First-principles data

Compound  Symmetry  System  Functional  Remark  Result
iron cobalt aluminum carbide (FeCo2AlC)  P4/mmm  (100) biaxial strain, ε = -1%  PBEsol  -  DOS within ~0.2 eV of E_F 0.671 states/eV per atom; spin polarisation in the vicinity of the Fermi level -24.85 %; maximum spin magnetic moment on a single atom 0.333 Bohr magnetons; strain energy 3.844 meV atom⁻¹; ⟨σ_∥⟩ (tension positive) -6.177 GPa
ordered AlP0.5As0.5  R-3m  (0001) biaxial strain, ε = +0.8%  HSE06  -  DOS within ~0.2 eV of E_F 0.242 states/eV per atom; strain energy 1.442 meV atom⁻¹; ⟨σ_∥⟩ (tension positive) 1.577 GPa
intermetallic Cu3Ni3Sn2  Fmmm  (100) biaxial strain, ε = +1.5%  HISS+SOC  doubtful: it relaxed to a cell whose proportions differ from the given one's by over 8%  DOS within ~0.2 eV of E_F 0.339 states/eV per atom; strain energy 1.834 meV atom⁻¹; ⟨σ_∥⟩ (tension positive) 0.869 GPa
intermetallic Sc2CuAl3  R-3m  -  PBEsol  -  DOS within ~0.2 eV of E_F 0.785 states/eV per atom; arithmetic mean of the Voigt and Reuss shear moduli 68.33 GPa; VRH-averaged elastic modulus E 166.7 GPa; C11 194.6 GPa; C12 53.14 GPa; C13 48.49 GPa